{"compound": "monoclinic Ba-La-Bi compound BaLa₅Bi₆", "space_group": "No. 12", "method": "r2SCAN+rVV10", "Ba-5d N(E_F) per eV per Ba atom": 0.20, "La-5d N(E_F) per eV per La atom": 0.17, "La-4f N(E_F) per eV per La atom": 0.094, "Bi-6s N(E_F) per eV per Bi atom": 0.002, "Bi-6p N(E_F) per eV per Bi atom": 0.60}
{"compound": "AgF", "space_group": "Pm-3m", "method": "DFT-r2SCAN", "Ag-4d N(E_F) per eV per Ag atom": 0.022, "F-2p N(E_F) per eV per F atom": 0.014}
{"compound": "monoclinic Sr-Ag-Al compound Sr₂Ag₃Al", "space_group": "No. 8", "method": "DFT-r2SCAN", "ρλ product along the least favorable axis [×10⁻¹⁶ Ω m²]": 31.3}
{"compound": "orthorhombic Zr-Rh-Pd-Au compound ZrRhPdAu", "space_group": "No. 47", "method": "DFT-r2SCAN", "average partial charge on zirconium by Bader partitioning [e]": 1.82, "average partial charge on rhodium by Bader partitioning [e]": -0.60, "average partial charge on palladium by Bader partitioning [e]": -0.49, "average partial charge on gold by Bader partitioning [e]": -0.73}